First-principles data

Crystal	Space group	Theory	Highest zone-center phonon frequency of the computed cell [cm⁻¹]	Alloy formation enthalpy from the Fmmm parent compounds TlGaSeTe and RbGaSeTe [meV per atom]
Rb3TlGa4Se4Te4	C222, orthorhombic	MACE-MPA-0 (machine-learned potential)	240.1	1.194